DFT results

According to scalar-relativistic r2SCAN, an isolated pair of neutral Mo and Hg atoms (lowest electronic state found) has an energy of the second-lowest electron configuration found relative to the lowest at r = 0.4 Å of 0.41 eV, an energy of the second-lowest electron configuration found relative to the lowest at r = 0.45 Å of 0.70 eV, an energy of the second-lowest electron configuration found relative to the lowest at r = 0.5 Å of 0.24 eV, an energy of the second-lowest electron configuration found relative to the lowest at r = 0.6 Å of 0.34 eV, an energy of the second-lowest electron configuration found relative to the lowest at r = 0.7 Å of 0.01 eV and an energy of the second-lowest electron configuration found relative to the lowest at r = 0.8 Å of 0.02 eV.
At the scalar-relativistic r2SCAN level, an isolated pair of neutral Mo atoms (lowest electronic state found) shows an energy of the second-lowest electron configuration found relative to the lowest at r = 1.4 Å of 0.59 eV, an energy of the second-lowest electron configuration found relative to the lowest at r = 1.5 Å of 0.67 eV and an energy of the second-lowest electron configuration found relative to the lowest at r = 1.6 Å of 0.81 eV.
According to scalar-relativistic r2SCAN, an isolated neutral Ag–Sn atom pair (lowest electronic state found) has an energy of the second-lowest electron configuration found relative to the lowest at r = 0.35 Å of 0.31 eV, an energy of the second-lowest electron configuration found relative to the lowest at r = 0.4 Å of 0.49 eV, an energy of the second-lowest electron configuration found relative to the lowest at r = 0.45 Å of 0.63 eV, an energy of the second-lowest electron configuration found relative to the lowest at r = 0.5 Å of 0.13 eV, an energy of the second-lowest electron configuration found relative to the lowest at r = 0.7 Å of 0.89 eV and an energy of the second-lowest electron configuration found relative to the lowest at r = 1 Å of 0.35 eV.
According to scalar-relativistic r2SCAN, an isolated neutral P–Tl atom pair (lowest electronic state found) has an energy of the second-lowest electron configuration found relative to the lowest at r = 0.25 Å of 0.49 eV, an energy of the second-lowest electron configuration found relative to the lowest at r = 0.3 Å of 0.39 eV, an energy of the second-lowest electron configuration found relative to the lowest at r = 0.35 Å of 0.10 eV, an energy of the second-lowest electron configuration found relative to the lowest at r = 0.4 Å of 0.05 eV, an energy of the second-lowest electron configuration found relative to the lowest at r = 0.45 Å of 0.07 eV and an energy of the second-lowest electron configuration found relative to the lowest at r = 0.5 Å of 0.12 eV.